[r2SCAN+rVV10] Hg7In32WSe24 (space group P1): ρ = 6.59 g/cm³, energy above the lowest-energy combination of other phases = 140 meV/atom, E_coh = 2.91 eV atom⁻¹, DOS at EF = 0.11 per eV per atom
[r2SCAN] EuIrIn2 (space group Cmcm): ρ = 10.35 g/cm³, energy above the lowest-energy combination of other phases = -29 meV/atom, E_coh = 4.11 eV atom⁻¹, DOS at EF = 0.69 per eV per atom
[r2SCAN] ZrNbNi6 (space group P4/mmm): ρ = 8.90 g/cm³, energy above the lowest-energy combination of other phases = 116 meV/atom, E_coh = 5.25 eV atom⁻¹, DOS at EF = 1.00 per eV per atom
[r2SCAN] Mg2TeO5 (space group C2/c): ρ = 4.83 g/cm³, energy above the lowest-energy combination of other phases = 11 meV/atom, E_coh = 4.61 eV atom⁻¹
[r2SCAN+rVV10] Sr5Bi3N (space group I4/mcm): ρ = 5.95 g/cm³, energy above the lowest-energy combination of other phases = 42 meV/atom, E_coh = 3.50 eV atom⁻¹
[r2SCAN] Sc3N2 (space group R-3m): ρ = 3.80 g/cm³, energy above the lowest-energy combination of other phases = 24 meV/atom, E_coh = 6.07 eV atom⁻¹, DOS at EF = 0.51 per eV per atom
[r2SCAN+rVV10] Ta2Co (space group I4/mcm): ρ = 15.36 g/cm³, energy above the lowest-energy combination of other phases = -46 meV/atom, E_coh = 7.41 eV atom⁻¹, DOS at EF = 0.78 per eV per atom
[r2SCAN] Sb24BAs7S48 (space group Cm): ρ = 4.08 g/cm³, energy above the lowest-energy combination of other phases = 31 meV/atom, E_coh = 3.12 eV atom⁻¹
[r2SCAN+rVV10] chalcopyrite MgSnP2: ρ = 3.43 g/cm³, energy above the lowest-energy combination of other phases = -4 meV/atom, E_coh = 3.50 eV atom⁻¹
[r2SCAN+rVV10] Zn2TeSe (space group R3m): ρ = 5.55 g/cm³, energy above the lowest-energy combination of other phases = 31 meV/atom, E_coh = 2.79 eV atom⁻¹
[r2SCAN] CsCl-type YSb (space group Pm-3m), no spin: ρ = 6.37 g/cm³, E_coh = 4.28 eV atom⁻¹, DOS at EF = 0.505 per eV per atom [experimental value: YSb (Fm-3m): cohesive energy = 911 kJ/mol (heats of formation); YSb (cubic, Fm-3m): density = 5.97 g/cm³]
[r2SCAN] PaOs (space group Pm-3m): ρ = 17.30 g/cm³, energy above the lowest-energy combination of other phases = 338 meV/atom, E_coh = 7.40 eV atom⁻¹, DOS at EF = 1.48 per eV per atom
[r2SCAN] NdCo12B6 (space group R-3m): ρ = 8.10 g/cm³, energy above the lowest-energy combination of other phases = -2 meV/atom, DOS at EF = 0.55 per eV per atom
[r2SCAN+rVV10] Er4SiSe3 (space group I4/mmm): ρ = 8.44 g/cm³, energy above the lowest-energy combination of other phases = -5 meV/atom, DOS at EF = 0.31 per eV per atom
[r2SCAN+rVV10] La4YTe7 (space group C2/m): ρ = 6.00 g/cm³, energy above the lowest-energy combination of other phases = 28 meV/atom, E_coh = 5.05 eV atom⁻¹, DOS at EF = 0.17 per eV per atom
[r2SCAN+rVV10] CaY2O4 (space group Fd-3m): ρ = 4.27 g/cm³, energy above the lowest-energy combination of other phases = 66 meV/atom, E_coh = 6.85 eV atom⁻¹
[r2SCAN] Ta3N5 (space group Cmcm): ρ = 9.94 g/cm³, energy above the lowest-energy combination of other phases = -114 meV/atom, E_coh = 7.22 eV atom⁻¹ [experimental value: density = 9.85 g/cm³]
[r2SCAN+U+rVV10] PdSc4O8 (space group Cmmm): ρ = 4.92 g/cm³, energy above the lowest-energy combination of other phases = 527 meV/atom
[r2SCAN] GdNiIn5 (space group P4/mmm): ρ = 8.35 g/cm³, energy above the lowest-energy combination of other phases = 0 meV/atom, E_coh = 3.34 eV atom⁻¹, DOS at EF = 0.43 per eV per atom
[r2SCAN+rVV10] Sr3Bi2Te2S4 (space group R-3m): ρ = 5.45 g/cm³, energy above the lowest-energy combination of other phases = 12 meV/atom, E_coh = 4.07 eV atom⁻¹
[r2SCAN] Sr3MoO6 (space group R-3): ρ = 4.74 g/cm³, energy above the lowest-energy combination of other phases = 27 meV/atom, E_coh = 5.65 eV atom⁻¹
[r2SCAN] MgCd3S4 (space group P-43m): ρ = 4.12 g/cm³, energy above the lowest-energy combination of other phases = 11 meV/atom, E_coh = 3.11 eV atom⁻¹
[r2SCAN] Zr4Ta2C5 (space group R-3m): ρ = 8.94 g/cm³, energy above the lowest-energy combination of other phases = 13 meV/atom, E_coh = 7.88 eV atom⁻¹, DOS at EF = 0.22 per eV per atom
[r2SCAN] CsSbS2 (space group P2_1/c): ρ = 3.92 g/cm³, energy above the lowest-energy combination of other phases = -22 meV/atom, E_coh = 3.16 eV atom⁻¹
[r2SCAN] Li3Ba3In (space group Cmcm): ρ = 3.45 g/cm³, energy above the lowest-energy combination of other phases = 29 meV/atom, E_coh = 2.06 eV atom⁻¹, DOS at EF = 0.63 per eV per atom
[r2SCAN] ScCo2 (space group Fd-3m): ρ = 6.62 g/cm³, energy above the lowest-energy combination of other phases = -49 meV/atom, E_coh = 4.75 eV atom⁻¹, DOS at EF = 0.98 per eV per atom
[r2SCAN] PbFCl-type CaBrF: ρ = 3.71 g/cm³, energy above the lowest-energy combination of other phases = -24 meV/atom, E_coh = 4.73 eV atom⁻¹
[r2SCAN] MnPtSb6 (space group C2/m): ρ = 7.64 g/cm³, energy above the lowest-energy combination of other phases = 47 meV/atom, E_coh = 3.23 eV atom⁻¹, DOS at EF = 0.40 per eV per atom
[r2SCAN] IrNb15N20 (space group Cm): ρ = 7.66 g/cm³, energy above the lowest-energy combination of other phases = 101 meV/atom, E_coh = 6.62 eV atom⁻¹, DOS at EF = 0.23 per eV per atom
[r2SCAN] Ba3Pd2Zn7 (space group I4/mmm): ρ = 5.60 g/cm³, energy above the lowest-energy combination of other phases = 124 meV/atom, E_coh = 2.33 eV atom⁻¹, DOS at EF = 0.57 per eV per atom
[r2SCAN] Y3AgN (space group Pm-3m): ρ = 5.87 g/cm³, energy above the lowest-energy combination of other phases = 71 meV/atom, E_coh = 4.85 eV atom⁻¹, DOS at EF = 0.64 per eV per atom
[r2SCAN] Ba8ZrW16O51(TeO3)7 (space group Cm): ρ = 6.60 g/cm³, energy above the lowest-energy combination of other phases = 11 meV/atom, E_coh = 5.91 eV atom⁻¹